{"formula": "KGaS2", "sg": "C2/c", "xc": "r²SCAN+rVV10", "density [g/cm³]": 2.95, "energy above competing phases [meV/atom]": -134, "cohesive energy [eV/atom]": 3.77}
{"formula": "MgP8N14", "sg": "Cmcm", "xc": "HSE06 hybrid DFT", "calculated band gap [eV]": 5.34}
{"formula": "KSr3Ti2Ta2O12", "sg": "P4/mmm", "xc": "r2SCAN meta-GGA", "energy of formation [eV/atom]": -3.28}
{"formula": "Ca4LuO(BO3)3", "sg": "Cm", "xc": "r²SCAN, Reuss's bound at 300 K", "Reuss bulk modulus at 300 K by r2SCAN [GPa]": 106.9}
{"formula": "ThB2C", "sg": "Cmmm", "xc": "r²SCAN+rVV10", "calculated band gap [eV]": 0.00}
{"formula": "RbY2BiAl2Ti2O12", "sg": "Cm", "xc": "r2SCAN meta-GGA", "density [g/cm³]": 5.99, "energy above competing phases [meV/atom]": 87, "cohesive energy [eV/atom]": 6.16}
{"formula": "CaWN2", "sg": "P6_3/mmc", "xc": "r²SCAN, at 300 K with vibrations", "volume at 300 K with vibrations by r2SCAN [Å³ per atom]": 11.32}
{"formula": "ordered Ga1.5Al0.5O3", "sg": "R-3", "xc": "r2SCAN meta-GGA", "lattice thermal conductivity in its best direction at 300 K by the Boltzmann equation in r2SCAN [W/(m K)]": 14.73}
{"formula": "CdHfN2", "sg": "I-42d", "case": "(110) surface", "xc": "r²SCAN+rVV10", "surface energy [J/m2]": 1.97}
{"formula": "HfSn2S4", "sg": "Pnma", "case": "(100) surface", "xc": "r²SCAN+rVV10", "surface energy [J/m2]": 0.28}
{"formula": "MnGeO4", "sg": "Pmn2_1", "xc": "r2SCAN meta-GGA", "shear modulus [GPa]": 138, "Young's modulus [GPa]": 349}
{"formula": "Nb6PtAl", "sg": "Pm-3", "xc": "r2SCAN meta-GGA", "density [g/cm³]": 9.34, "energy above competing phases [meV/atom]": 16, "cohesive energy [eV/atom]": 6.34, "states at Fermi level [per eV per atom]": 1.33}
{"formula": "K5CuO2(O2)", "sg": "Cc", "case": "(010) surface", "xc": "r²SCAN+U", "remark": "perhaps lowered by a distortion", "surface energy [J/m2]": 0.48}
{"formula": "Ga4GeS4", "sg": "Pa-3", "case": "(210) surface", "xc": "r2SCAN meta-GGA", "surface energy [J/m2]": 0.71}
{"formula": "NbMoO4", "sg": "P2/c", "xc": "r²SCAN+U", "volume [Å³/atom]": 11.8}
{"formula": "CoZnGa2", "sg": "I4/mmm", "case": "no spin", "xc": "r²SCAN+rVV10", "calculated band gap [eV]": 0.00}
{"formula": "Sc3InO2", "sg": "Pmmn", "case": "(011) surface", "xc": "r2SCAN meta-GGA", "remark": "perhaps lowered by a distortion", "surface energy [J/m2]": 1.21}
{"formula": "Zr2VCo", "sg": "Pnma", "case": "double counting: fixed, bands: r2scan, kelvin: 600", "xc": "r²SCAN+DMFT at 600 K with a fixed double counting, paramagnetic, with an assumed rate for phonons", "remark": "with mostly assumed scattering", "resistivity at 600 K by DMFT [μΩ cm]": 83, "Seebeck coefficient at 600 K by DMFT [μV/K]": 4}
{"formula": "rutile NbO2", "case": "(100) surface", "xc": "r2SCAN meta-GGA", "work function [eV]": 4.93}
{"formula": "pyrite-type CdS2", "sg": "Pa-3", "case": "temperature: 300", "xc": "r²SCAN+rVV10", "lattice thermal conductivity in its best direction at 300 K by the Boltzmann equation in r2SCAN [W/(m K)]": 3.07, "mean lattice thermal conductivity with one isotope of each element at 300 K by the Boltzmann equation in r2SCAN [W/(m K)]": 3.09, "share of the heat-carrying phonons' scattering that is by four-phonon collisions at 300 K by the Boltzmann equation in r2SCAN [%]": 10.8, "free path beyond which half of the heat is carried at 300 K by the Boltzmann equation in r2SCAN [nm]": 47.9, "lattice thermal conductivity along a at 300 K by the Boltzmann equation in r2SCAN [W/(m K)]": 3.07, "lattice thermal conductivity along b at 300 K by the Boltzmann equation in r2SCAN [W/(m K)]": 3.07}
{"formula": "CsCuPTeSe2", "sg": "P2_1/c", "xc": "an optimally tuned hybrid (PBE-based)", "tuned share of exact exchange at short range [%]": 34.6, "spread of the Wannier function that it's tuned on [Å²]": 3.22}
{"formula": "LaBiO2Se", "sg": "Cmcm", "xc": "r2SCAN meta-GGA", "volume [Å³/atom]": 19.5}
{"formula": "LiAlTa2O5", "sg": "P-6c2", "xc": "r2SCAN meta-GGA", "density [g/cm³]": 8.41, "energy above competing phases [meV/atom]": 297, "cohesive energy [eV/atom]": 6.43}
{"formula": "YInAl", "sg": "P63/mmc", "case": "(10-13) surface", "xc": "r2SCAN meta-GGA", "surface energy [J/m2]": 1.03}
{"formula": "ordered Mg0.5Zn0.5Br2", "sg": "P2_1/c", "case": "(011) surface", "xc": "r2SCAN meta-GGA", "surface energy [J/m2]": 0.07}
{"formula": "AgBiS2", "sg": "P3_121", "xc": "r2SCAN meta-GGA", "energy of formation [eV/atom]": -0.32, "lab value": "AgBiS2 (phase not stated): formation enthalpy = -118.6 kJ/mol (298 K, EMF)"}
{"formula": "ordered Mg0.5Cd0.5S", "sg": "R3m", "case": "temperature: 300", "xc": "Boltzmann equation in PET-MAD, on a structure that the potential relaxed and DFT didn't", "mean lattice thermal conductivity at 300 K by the Boltzmann equation in a learned potential [W/(m K)]": 9.27, "lattice thermal conductivity in its best direction at 300 K by the Boltzmann equation in a learned potential [W/(m K)]": 11.61, "lattice thermal conductivity in its worst direction at 300 K by the Boltzmann equation in a learned potential [W/(m K)]": 4.60, "ratio of the best direction's lattice thermal conductivity to the worst's at 300 K by the Boltzmann equation in a learned potential": 2.52, "mean lattice thermal conductivity with one isotope of each element at 300 K by the Boltzmann equation in a learned potential [W/(m K)]": 9.61, "mean width of the phonons, as a share of their frequency, at 300 K by the Boltzmann equation in a learned potential [%]": 1.00}
{"formula": "trirutile Cr2WO6", "xc": "PBEsol+U", "remark": "without LO-TO splitting", "top optical phonon [cm-1]": 843}
{"formula": "IrOs2Te6", "sg": "Pbca", "xc": "r2SCAN meta-GGA", "shear modulus [GPa]": 89, "Young's modulus [GPa]": 218}
{"formula": "OsO2Br2", "sg": "I4/mmm", "xc": "r²SCAN+rVV10", "density [g/cm³]": 6.17, "energy above competing phases [meV/atom]": 15, "cohesive energy [eV/atom]": 4.12, "states at Fermi level [per eV per atom]": 0.67}
{"formula": "Na2InGaSn4", "sg": "P21", "xc": "r²SCAN+rVV10", "net moment [μB/atom]": 0.00}
{"formula": "Ba6Pb10Zr5O16S10", "sg": "I4/mmm", "xc": "r2SCAN meta-GGA", "shear modulus [GPa]": 39, "Young's modulus [GPa]": 101}